We ran ωB97X-D3(BJ) on gaseous Fe(C6H6)(C4H6)⁺ (doublet, cation of: (benzene)(butadiene)iron) and found that its shortest Fe–C bond length (central atom to ligand) is 2.044 Å, its maximum centre-to-ligand Fe–C distance is 2.250 Å and its C4H6-Fe-C6H6 angle is 164 degrees.